DFT results

OFR2 gives Mo9Zn7Al20 (Fmmm) an energy of formation of -0.29 eV/atom.
DFT-r2SCAN gives TaWSi4(10-13) surface (#181) a surface energy of 2.15 J/m2.
DFT-HSE06 predicts that kilchoanite (Ca3Si2O7) has a theoretical least direct gap of 6.48 eV.
r²SCAN+D4 gives NbS3-I (#2) an energy of formation of -0.96 eV/atom.
the study of doping limits (r²SCAN, against HSE06's band edges) gives LiCu5As2S8 (#6) a p-type doping limit above the valence-band top of -0.44 eV and a n-type doping limit below the conduction-band bottom of 0.44 eV.
DFT-r2SCAN predicts that ScTiSb (P4/nmm) has a shear modulus of 48 GPa and a Young's modulus of 124 GPa.
r²SCAN+U+rVV10 predicts that CuTaO3(10-10) surface (#167) has a surface energy of 1.09 J/m2.
DFT-HSE06 gives SrCa2CdO4 (I4/mmm) a net moment of 0.00 μB/atom.
r²SCAN+U predicts that Ca4NdV3O13 (P-3) has an energy of formation of -3.08 eV/atom.
r²SCAN+rVV10 gives Sr2Mg12Mn4Rh9Pd8 (#160) a net moment of 0.01 μB/atom.
r²SCAN+rVV10 predicts that CsCdZn3Ga3Al2Te3Se9 (#1) has a shear modulus of 21 GPa and a Young's modulus of 53 GPa.
r²SCAN+U+rVV10 gives the (20-1) surface of CuVMoO6 (C2/m) an ionization energy of 6.18 eV.
DFT-r2SCAN gives TiZnGa2(111) surface (#123) a work function of 4.30 eV.
DFT-r2SCAN gives Cs2NaGdHF5 (#38) a shear modulus of 19 GPa and a Young's modulus of 47 GPa.
DFT-HSE06 gives Mg3In2AlP3Se3 (#31) (carriers: holes) (remark: or more) a hole mass in HSE06, in the heaviest direction of 50 mₑ.
DFT-r2SCAN gives V2W(11-20) surface (#164) a work function of 4.62 eV.
DFT-r2SCAN gives YZr3N5(31-2) surface (#8) a surface energy of 1.24 J/m2.
DFT-r2SCAN gives Ba4Mo3Se7 (#225) an energy of formation of -1.50 eV/atom.
DFT-r2SCAN gives Ti5Ru8Ge3(100) surface (#221) a work function of 3.61 eV.
DFT-r2SCAN gives the (013) surface of Nb6O (Fddd) a work function of 4.14 eV.
DFT-r2SCAN predicts that SrYAgTe3 (Pnma) has a volume of 31.3 Å³/atom.
GW (G₀W₀@r²SCAN) gives KVO2(OH)2 (#19) (start: r²SCAN) a theoretical band gap of 6.75 eV.
DFT-r2SCAN gives K2Al2Sb2O9 (#165) a theoretical least direct gap of 3.90 eV.
DFT-PBEsol predicts that BaPdCd (#129) has a net moment of 0.00 μB/atom.